First-principles data

We ran r2SCAN meta-GGA on La2Rh2Al (C2/c, No. 15) and found that its imaginary part of the interband dielectric function at 3 eV is 17 and its imaginary part of the interband dielectric function at 5 eV is 6.8.

When AgNi2GaF8 (Cmmm, No. 65) is calculated with r²SCAN+U, the mean atoms-in-molecules (AIM) basin volume for Ag is 17.7 Å^3, the mean atoms-in-molecules (AIM) basin volume for Ni is 9.5 Å^3, the mean atoms-in-molecules (AIM) basin volume for Ga is 6.6 Å^3 and the mean atoms-in-molecules (AIM) basin volume for F is 13.0 Å^3.

We ran r2SCAN meta-GGA on CaIrIn4 (Pmma, No. 51) and found that its density of states at the Fermi level is 0.21 per eV per atom.

We ran r2SCAN meta-GGA on AgZnPS4 (Pna21, No. 33) and found that its m*h,a is 1.1 m0, its hole effective mass along b is 1.1 m0 and its c-axis hole effective mass is 1.7 m0.

When RhPt2Ag (R-3m, No. 166) is calculated with r2SCAN meta-GGA, the ε′(633 nm) is -17 and the absorptive part ε2 of the complex permittivity for 633 nm light is 21.

We ran r2SCAN meta-GGA on TiTa2Sn (P4/mmm, No. 123) and found that its Drude plasma frequency is 3.77 eV, its RMS Fermi velocity is 3.68 ×10⁵ m/s, its ρ·λ is 14.2 ×10⁻¹⁶ Ω m², its smallest intraband plasma frequency is 3.60 eV, its max. plasma freq. is 3.85 eV and its resistivity–mean free path product along the best axis is 13.9 ×10⁻¹⁶ Ω m².

We ran r2SCAN meta-GGA on Ti2V2Ir (I4/mmm, No. 139) and found that its imaginary part of the interband dielectric function at 3 eV is 19 and its imaginary part of the interband dielectric function at 5 eV is 11.

We ran r²SCAN+rVV10 on NaTl2SbCl6 (P21/c) and found that its electron density-of-states effective mass is 1.1 m0, its effective density of states in the conduction band at 300 K is 2.9e+19 cm⁻³, its energy distance from the lowest conduction band to the next is 0.02 eV, its effective mass (holes) is 5.2 m0, its hole DOS mass mdh is 7.4 m0 and its NV (300 K) is 5.1e+20 cm⁻³.

We ran HSE06 hybrid DFT on CsNdS2 (R-3m, No. 166) (remark: 4f levels left out) and found that its computed band gap is 3.0 eV.

We ran r2SCAN meta-GGA on ScZrAuZn (Pmm2, No. 25) and found that its principal component of the electric field gradient at the scandium site is -0.65 ×10²¹ V/m², its ηQ(Sc) is 0.07, its size of the Sc NMR quadrupolar coupling CQ is 3.46 MHz, its highest-frequency Sc NQR line is 0.742 MHz, its principal component of the electric field gradient at the zirconium site is 1.04 ×10²¹ V/m² and its ηQ(Zr) is 0.66.

We ran r²SCAN+rVV10 on C8H8AgN3O3 (P-1) and found that its splitting of the top two valence bands is 0.02 eV.

We ran r2SCAN meta-GGA on ZnGa2S4 (P-42m) and found that its electron band mass is 0.25 m0.

We ran r²SCAN + SOC on K6PdAs2 (R-3m, No. 166) and found that its electronic band gap at the r2SCAN+SOC level is 0.15 eV.

We ran r2SCAN meta-GGA on Pd (I4/mmm, No. 139) and found that its absorption cross section per unit volume of a small sphere in water from 400 to 700 nm is 17 μm²/μm³ and its absorption cross section per unit volume of a small sphere in water from 700 to 1350 nm is 2.5 μm²/μm³.

We ran r²SCAN+U on NaYbCu2F8 (I422, No. 97) and found that its F 2p orbital occupancy per atom is 5.7 and its mean energy of the filled fluorine 2p states measured from the valence band edge is -3.00 eV.

When Cs2LiPuCl6 (Fm-3m, No. 225) is calculated with r²SCAN+U, the mean energy of the filled chlorine 3p states measured from the valence band edge is -2.68 eV.